First-principles data

- Al(CH3)2Cl* → Al(CH3)2* + Cl* on NiAl(110), Al/Ni termination, 2.4 OCH(CH3)CH2NMe2 per nm² precoverage, 1.64 nm² cell, dmap: 1-dimethylamino-2-propoxide: RPBE//rev-vdW-DF2 (remark: the layer has a lower arrangement that the search missed; the clean surface's cell may differ in width) energy of the transition state less that on the clean surface, both relative to the gas 0.26 eV
- NH3(ads) → NH2(ads) + H(ads) on Rh(211) with 1.7 nm⁻² of preadsorbed hexafluoroacetylacetonate, 1.78 nm² cell, hfac: hexafluoroacetylacetonate: rev-vdW-DF2 (remark: this method missed its lab check on clean surfaces' barriers; the layer has a lower arrangement that the search missed; the search may have missed a lower arrangement of the layer; the clean surface's cell may differ in width) energy of the transition state less that on the clean surface, both relative to the gas -0.13 eV
- Mo(N(CH3)2)4(a) → Mo(N(CH3)2)3(a) + N(CH3)2(a) on Mo(110) at an Zn precoverage of 14.3 nm⁻², 1.75 nm² cell: RPBE//rev-vdW-DF2 (remark: DFT didn't follow the whole path; it binds differently on the clean surface) energy of the transition state less that on the clean surface, both relative to the gas 3.10 eV
- reaction CH3OH* → CH3* + OH* on Ru(0001) precovered with 2.9 tmm per nm², 1.02 nm² cell, tmm: trimethylenemethane: RPBE//rev-vdW-DF2 (remark: a lower path, on which other bonds change too, may exist; only an estimate, as no saddle converged; it binds differently on the clean surface) energy of the transition state less that on the clean surface, both relative to the gas 1.17 eV
- surface reaction SiH4* ⟶ SiH3* + H* over Si-terminated MnP-type RhSi (011) (b < a < c) bearing 15.2 Si per nm² of precoverage, 1.58 nm² cell: r²SCAN+rVV10//rev-vdW-DF2 (remark: the same calculation in rev-vdW-DF2 missed its lab check on clean surfaces' barriers; it binds differently on the clean surface) energy of the transition state less that on the clean surface, both relative to the gas 0.71 eV
- reaction Si2Cl6* → 2 SiCl3* on Si-terminated IrSi(011) (axes b < a < c) precovered with 7.6 Si per nm², 1.57 nm² cell: r²SCAN+rVV10//rev-vdW-DF2 (remark: the same calculation in rev-vdW-DF2 missed its lab check on clean surfaces' barriers; only an estimate, as no saddle converged; the clean surface's value is doubtful; it binds differently on the clean surface) energy of the transition state less that on the clean surface, both relative to the gas 0.55 eV
- dissociation of SiHCl3* into SiHCl2* and Cl* on the Si-terminated C54 TiSi2(111) surface precovered with 5.9 I atoms/nm², 1.36 nm² cell: rev-vdW-DF2 (remark: this method missed its lab check on clean surfaces' barriers; the layer has a lower arrangement that the search missed; the surface itself rearranges; only an estimate, as no saddle converged; it binds differently on the clean surface) energy of the transition state less that on the clean surface, both relative to the gas 1.10 eV
- Si3H8* → SiH3SiH2SiH2* + H* over Si-terminated tetragonal MoSi2(112) in the presence of 2.4 (CH3)3CN per nm², 1.65 nm² cell: optB88-vdW//rev-vdW-DF2 (remark: the same calculation in rev-vdW-DF2 missed its lab check on clean surfaces' barriers; the clean surface's cell may differ in width) energy of the transition state less that on the clean surface, both relative to the gas 0.66 eV
- reaction Ir(EtCp)(cod)* + O* → Ir(cyclo[CCH2CH2CHCHCH2CH2CH])(EtCp)* + OH* on Ir(111) precovered with 5.0 O per nm², 1.61 nm² cell, cod: 1,5-cyclooctadiene: optB88-vdW//rev-vdW-DF2 (remark: the same calculation in rev-vdW-DF2 missed its lab check on clean surfaces' barriers; a lower path, on which other bonds change too, may exist; only an estimate, as no saddle converged; the clean surface's cell may differ in width) energy of the transition state less that on the clean surface, both relative to the gas 0.09 eV
- SiH4* → SiH3* + H* on Co/Si-terminated CoSi(100) with 4.3 preadsorbed PF3 per nm², 1.17 nm² cell: RPBE//rev-vdW-DF2 (remark: the clean surface's value is doubtful) energy of the transition state less that on the clean surface, both relative to the gas 0.38 eV
- the reaction WF6* + H* → WF5* + HF* on Si-terminated tetragonal WSi2(112) precovered with 7.2 H per nm², 1.24 nm² cell: r²SCAN+rVV10//rev-vdW-DF2 (remark: the same calculation in rev-vdW-DF2 missed its lab check on clean surfaces' barriers; the layer rearranges into a higher form than its reference, and a lower one may exist; only an estimate, as no saddle converged; the clean surface's value is doubtful; it binds differently on the clean surface) energy of the transition state less that on the clean surface, both relative to the gas 1.60 eV
- reaction Cu(dmap)2* → Cu(dmap)* + dmap* on Al-terminated θ-CuAl2(001) precovered with 2.7 C2H5 per nm², 1.83 nm² cell, dmap: 1-dimethylamino-2-propoxide: RPBE//rev-vdW-DF2 (remark: the saddle has no imaginary mode on a rigid slab; the surface itself rearranges; the clean surface's value is doubtful) energy of the transition state less that on the clean surface, both relative to the gas 1.04 eV